* model native oxide of Cu: Cu₂O(100), bridging OH coverage 5.6 per nm², reaction O-H* + MoOF4 → O-MoF4(OH)*, 1.43 nm² supercell, gas pressure 10 Pa: transition-state theory on rev-vdW-DF2//r2SCAN+rVV10 (remark: this method missed its lab check on sticking probabilities; an electron probably moves on adsorption; the product can fall back, so it assumes a further step that takes 1 s; with estimated vibrations) log10 of the net rate per site in s⁻¹, ignoring competing reactions (150 °C) -1.6, log10 of the net rate per site in s⁻¹, ignoring competing reactions (250 °C) -2.6, log10 of the net rate per site in s⁻¹, ignoring competing reactions (350 °C) -4.3, log10 of the net rate per site in s⁻¹, ignoring competing reactions (450 °C) -5.5
* clean Ru(0001), reaction Ru(dmbd)(CO)3 → Ru(dmbd)(CO)2* + CO* (Ru(dmbd)(CO)3 = tricarbonyl(2,3-dimethylbutadiene)ruthenium) at a full inhibitor layer of ethanol (bound by EtOH → C2H5O* + ½ H2; 5.7 per nm²), 1.57 nm² supercell, gas pressure 10 Pa: transition-state theory on r2SCAN+rVV10 (remark: not checked against measurements; from a constrained structure, not a true saddle; the inhibitors move aside, over an unknown barrier; the top may be a constrained point on the way into the layer; with estimated vibrations) log10 of the net rate per site in s⁻¹, ignoring competing reactions (150 °C) -11.7, log10 of the net rate per site in s⁻¹, ignoring competing reactions (250 °C) -10.0, log10 of the net rate per site in s⁻¹, ignoring competing reactions (350 °C) -8.7
* OH-terminated a-MoO₃ (4.1 OH/nm²) as a model for molybdenum native oxide, reaction OH* + BuPO3H2 → O2P(OH)Bu* + H2O (BuPO3H2 = butylphosphonic acid), 1.46 nm² supercell, gas pressure 10 Pa: transition-state theory on r2SCAN+rVV10 (remark: this method missed its lab check on sticking probabilities; a higher saddle may lie on the way; no saddle was found; one patch of a glass that a learned potential made; the path is probably at a poor site) log10 of the net rate per site in s⁻¹, ignoring competing reactions (150 °C) -1.9, log10 of the net rate per site in s⁻¹, ignoring competing reactions (250 °C) 1.6, log10 of the net rate per site in s⁻¹, ignoring competing reactions (350 °C) 2.1, log10 of the net rate per site in s⁻¹, ignoring competing reactions (450 °C) 1.9
* amorphous Si3N4 with 4.3 NH2 and 4.3 NH per nm², reaction HCOOH → O2CH* + H* (by O-H scission, opening one of the surface's Si-N bonds), 1.16 nm² cell, gas at 10 Pa: transition-state theory on optB88-vdW//r2SCAN+rVV10 (remark: r2SCAN+rVV10 missed its lab check on sticking probabilities; its edge-sharing tetrahedra may be unusually reactive; one patch of a glass that a learned potential made; the product can fall back, so it assumes a further step that takes 1 s; the saddle may be that of another motion; the slab has a lower form; with estimated vibrations) log10 of the net rate per site in s⁻¹, ignoring competing reactions (150 °C) -2.4, log10 of the net rate per site in s⁻¹, ignoring competing reactions (250 °C) -4.5, log10 of the net rate per site in s⁻¹, ignoring competing reactions (350 °C) -5.8, log10 of the net rate per site in s⁻¹, ignoring competing reactions (450 °C) -6.9
* methylated amorphous SiO₂ with 2.8 × 10¹⁴ Si-CH₃/cm² and 1.4 × 10¹⁴ OH/cm² (SiOCH model), reaction Ru(tmm)(CO)3 → Ru(tmm)(CO)2* + CO (Ru(tmm)(CO)3 = tricarbonyl(trimethylenemethane)ruthenium) at a full inhibitor layer of 1,3-dimethylimidazol-2-ylidene (bound by IMe + H* → C5H9N2*; 0.7 per nm²), 1.45 nm² supercell, gas pressure 10 Pa: transition-state theory on optB88-vdW//r2SCAN+rVV10 (remark: not checked against measurements; an unconfirmed saddle; one patch of a glass that a learned potential made; the slab may have a lower form; with estimated vibrations) log10 of the net rate per site in s⁻¹, ignoring competing reactions (150 °C) -11.8, log10 of the net rate per site in s⁻¹, ignoring competing reactions (250 °C) -9.7, log10 of the net rate per site in s⁻¹, ignoring competing reactions (350 °C) -8.2
* a-Al₂O₃ with an OH site density of 7.2 sites/nm², reaction [C2H5O]* + MoCl5 → Cl* + [C2H5O]MoCl4 at a full inhibitor layer of ethanol (bound by EtOH + OH* → C2H5O* + H2O; 5.4 per nm²), 1.11 nm² supercell, gas pressure 10 Pa: transition-state theory on r2SCAN+rVV10 (remark: not checked against measurements; from a constrained structure, not a true saddle; in the adsorbed product the ligand only bridges to the surface; one patch of a glass that a learned potential made; the slab has a lower form; with estimated vibrations) log10 of the net rate per site in s⁻¹, ignoring competing reactions (250 °C) 2.0, log10 of the net rate per site in s⁻¹, ignoring competing reactions (400 °C) 1.0, log10 of the net rate per site in s⁻¹, ignoring competing reactions (550 °C) 0.4
* clean Pt(111), reaction MoO2Cl2 → MoO2Cl* + Cl* at a full inhibitor layer of ethanol (bound by EtOH → C2H5O* + ½ H2; 4.2 per nm²), 1.67 nm² supercell, gas pressure 10 Pa: transition-state theory on optB88-vdW//r2SCAN+rVV10 (remark: not checked against measurements; from a constrained structure, not a true saddle; the inhibitors move aside, over an unknown barrier; the product can fall back, so it assumes a further step that takes 1 s; the reference layer relaxed to a lower form; the top may be a constrained point on the way into the layer; with estimated vibrations) log10 of the net rate per site in s⁻¹, ignoring competing reactions (250 °C) -10.3, log10 of the net rate per site in s⁻¹, ignoring competing reactions (400 °C) -10.9, log10 of the net rate per site in s⁻¹, ignoring competing reactions (550 °C) -11.3
* a-HfO₂ with an OH site density of 6.7 sites/nm², reaction [C6H6N]* + Ru(tmm)(CO)3 → [C6H6N]Ru(tmm)(CO)2* + CO (Ru(tmm)(CO)3 = tricarbonyl(trimethylenemethane)ruthenium) at a full inhibitor layer of aniline (bound by aniline + OH* → C6H6N* + H2O; 4.2 per nm²), 1.19 nm² supercell, gas pressure 10 Pa: transition-state theory on optB88-vdW//r2SCAN+rVV10 (remark: not checked against measurements; from a constrained structure, not a true saddle; one patch of a glass that a learned potential made; the final products' energy is unknown; with estimated vibrations) log10 of the net rate per site in s⁻¹, ignoring competing reactions (150 °C) -43.5, log10 of the net rate per site in s⁻¹, ignoring competing reactions (250 °C) -35.3, log10 of the net rate per site in s⁻¹, ignoring competing reactions (350 °C) -29.7
* TiN (100), bare, reaction RuO4 → RuO4* (between the inhibitors) at a full inhibitor layer of benzotriazole (bound by benzotriazole → C6H4N3* + ½ H2; 5.0 per nm²), less one molecule per cell,, 1.78 nm² supercell, gas pressure 10 Pa: transition-state theory on optB88-vdW//r2SCAN+rVV10 (remark: not checked against measurements; from a constrained structure, not a true saddle; the adsorbed precursor is ionized, so this holds only at about one per cell; the top may be a constrained point on the way into the layer; with estimated vibrations) log10 of the net rate per site in s⁻¹, ignoring competing reactions (150 °C) -3.8, log10 of the net rate per site in s⁻¹, ignoring competing reactions (250 °C) -3.0, log10 of the net rate per site in s⁻¹, ignoring competing reactions (350 °C) -2.4
* clean Mo(110), reaction [C4H10O3P]* + Ru(tmm)(CO)3 → [C4H10O3P]Ru(tmm)(CO)2* + CO (Ru(tmm)(CO)3 = tricarbonyl(trimethylenemethane)ruthenium) at a full inhibitor layer of butylphosphonic acid (bound by BuPO3H2 → PC4H10O3* + ½ H2; 5.9 per nm²), less one molecule per cell,, 1.54 nm² supercell, gas pressure 10 Pa: transition-state theory on optB88-vdW//r2SCAN+rVV10 (remark: not checked against measurements; from a constrained structure, not a true saddle; the final products' energy is unknown; the reference layer relaxed to a lower form; with estimated vibrations) log10 of the net rate per site in s⁻¹, ignoring competing reactions (150 °C) -56.5, log10 of the net rate per site in s⁻¹, ignoring competing reactions (250 °C) -46.3, log10 of the net rate per site in s⁻¹, ignoring competing reactions (350 °C) -39.3
* clean W(110), reaction [C4H7O]* + Mo(PhEt)2 → [C4H7O]Mo(PhEt)* + PhEt (Mo(PhEt)2 = bis(ethylbenzene)molybdenum) at a full inhibitor layer of butanal (bound by butanal → C4H7O* + ½ H2; 4.0 per nm²), less one molecule per cell,, 1.48 nm² supercell, gas pressure 10 Pa: transition-state theory on optB88-vdW//r2SCAN+rVV10 (remark: not checked against measurements; from a constrained structure, not a true saddle; the true top may be higher; with estimated vibrations) log10 of the net rate per site in s⁻¹, ignoring competing reactions (150 °C) -7.1, log10 of the net rate per site in s⁻¹, ignoring competing reactions (250 °C) -6.3, log10 of the net rate per site in s⁻¹, ignoring competing reactions (350 °C) -5.7
* hydroxylated monoclinic ZrO2(-111), with 4.5 bridging OH per nm², carrying the product of O-H* + Ru(EtCp)2 → O-Ru(EtCp)* + EtCpH, reaction Ru(EtCp)* + H2 → RuH(EtCp)* + H* (with that H on an atom that held the fragment), 1.33 nm² cell, gas at 10 Pa: transition-state theory on rev-vdW-DF2//r2SCAN+rVV10 (remark: not checked against measurements; the precursor's own reaction is doubtful; the product can fall back, so it assumes a further step that takes 1 s) log10 of the net rate per site in s⁻¹, ignoring competing reactions (150 °C) -14.5, log10 of the net rate per site in s⁻¹, ignoring competing reactions (250 °C) -13.7, log10 of the net rate per site in s⁻¹, ignoring competing reactions (350 °C) -13.2, log10 of the net rate per site in s⁻¹, ignoring competing reactions (450 °C) -12.8
* a-Ta₂O₅ with an OH site density of 4.7 sites/nm², reaction [C6H5N]H* + Hf(NMe2)4 → [C6H5N]Hf(NMe2)3* + HNMe2 (Hf(NMe2)4 = tetrakis(dimethylamido)hafnium) at a full inhibitor layer of aniline (bound by aniline + OH* → C6H6N* + H2O; 3.9 per nm²), 1.27 nm² supercell, gas pressure 10 Pa: transition-state theory on optB88-vdW//r2SCAN+rVV10 (remark: not checked against measurements; from a constrained structure, not a true saddle; one patch of a glass that a learned potential made; the slab has a lower form; with estimated vibrations) log10 of the net rate per site in s⁻¹, ignoring competing reactions (150 °C) -15.3, log10 of the net rate per site in s⁻¹, ignoring competing reactions (250 °C) -13.7, log10 of the net rate per site in s⁻¹, ignoring competing reactions (350 °C) -12.6
* amorphous TiO2 with 4.1 OH per nm², reaction O-H* + Ru(tmm)(CO)3 → O-Ru(CO)3(tmm·H)* (Ru(tmm)(CO)3 = tricarbonyl(trimethylenemethane)ruthenium) at a full inhibitor layer of acetic acid (bound by AcOH + OH* → C2H3O2* + H2O; 4.1 per nm²), less one molecule per cell,, 1.46 nm² cell, gas at 10 Pa: transition-state theory on ωB97M-V//r2SCAN+rVV10 (remark: not checked against measurements; one patch of a glass that a learned potential made; the product can fall back, so it assumes a further step that takes 1 s; with estimated vibrations) log10 of the net rate per site in s⁻¹, ignoring competing reactions (150 °C) -7.1, log10 of the net rate per site in s⁻¹, ignoring competing reactions (250 °C) -6.0, log10 of the net rate per site in s⁻¹, ignoring competing reactions (350 °C) -5.7
* bare Ge(100) in the p(2×2) buckled-dimer reconstruction, reaction PH3 → PH2* + H*, 1.28 nm² supercell, gas pressure 10 Pa: transition-state theory on rev-vdW-DF2//r2SCAN+rVV10 (remark: this method missed its lab check on sticking probabilities; a by-product's leaving isn't counted; a lower path may exist; the product can fall back, so it assumes a further step that takes 1 s) log10 of the net rate per site in s⁻¹, ignoring competing reactions (150 °C) 0.7, log10 of the net rate per site in s⁻¹, ignoring competing reactions (250 °C) -1.6, log10 of the net rate per site in s⁻¹, ignoring competing reactions (350 °C) -3.1, log10 of the net rate per site in s⁻¹, ignoring competing reactions (450 °C) -4.2
* AlN(0001) surface terminated by NH₂ on three quarters of the top Al and by NH₃ on the remaining quarter, reaction N-H* + Hf(MeCp)2Me2 → N-Hf(MeCp)2Me* + CH4 (with that N pulled off the surface in the product's settled form, so that the unit has no bond to the surface; Hf(MeCp)2Me2 = dimethylbis(methylcyclopentadienyl)hafnium), 1.00 nm² supercell, gas pressure 10 Pa: transition-state theory on r2SCAN+rVV10 (remark: this method missed its lab check on sticking probabilities; a product has no bond to the surface, and might desorb; the polar slab has an unscreened field; the saddle covers only part of the step) log10 of the net rate per site in s⁻¹, ignoring competing reactions (150 °C) -19.0, log10 of the net rate per site in s⁻¹, ignoring competing reactions (250 °C) -15.8, log10 of the net rate per site in s⁻¹, ignoring competing reactions (350 °C) -13.6, log10 of the net rate per site in s⁻¹, ignoring competing reactions (450 °C) -12.0